Computed values

crystal & symmetry & theory & exfoliation energy [meV/Å^2] \\
\hline
Ca(ClO$_2$)$_2$ & Ccce & r2SCAN+rVV10 & 21.5 \\